First-principles data

1. In(101)/MoSSe monolayer (Se side down): r2SCAN+rVV10 with HSE06 band edges (remark: this method failed a lab check: a barrier's change between two contacts, against spectra) n-SBH 0.539 eV, p-SBH 1.41 eV
2. B2 VTc(100) on top of monoclinic Ga$_{2}$Se$_{3}$(010): r2SCAN+rVV10 with HSE06 band edges (remark: this method failed a lab check: a barrier's change between two metals on one substrate) n-SBH 0.709 eV, p-SBH 1.35 eV
3. NaTl-type LiGa(100) on top of orthorhombic PtGeSe(010): r2SCAN+rVV10 with HSE06 band edges (remark: this method failed a lab check: a barrier's change between two metals on one substrate) n-SBH 0.448 eV, p-SBH 0.450 eV
4. tetragonal TaO$_{2}$(101) on top of cubic ZnAl$_{2}$O$_{4}$(111), lattice match 2: r2SCAN+rVV10 with HSE06 band edges (remark: this method failed a lab check: a barrier's change between two metals on one substrate) n-SBH 1.48 eV, p-SBH 4.56 eV
5. δ-Ni$_{2}$Si(001) on top of orthorhombic Ta$_{3}$N$_{5}$(001): r2SCAN+rVV10 with HSE06 band edges (remark: this method failed a lab check: a barrier's change between two metals on one substrate) n-SBH 0.372 eV, p-SBH 1.86 eV
6. B2 HoRh(110) on top of L-Mg$_{2}$NF(101): r2SCAN+rVV10 with HSE06 band edges (remark: this method failed a lab check: a barrier's change between two metals on one substrate; 4f levels left out) n-SBH 1.76 eV, p-SBH 1.91 eV
7. cubic HoTe(100) on top of cubic MnO(100): r2SCAN+rVV10 with HSE06 band edges (remark: this method failed a lab check: a barrier's change between two metals on one substrate; 4f levels left out) n-SBH 0.0903 eV, p-SBH 2.92 eV
8. P63/mmc Tb(10-10) on P-4m2 Ga2AsP(001) [zincblende (100)]: r2SCAN+rVV10 with HSE06 band edges (remark: this method failed a lab check: a barrier's change between two metals on one substrate; 4f levels left out) n-SBH 0.812 eV, p-SBH 0.948 eV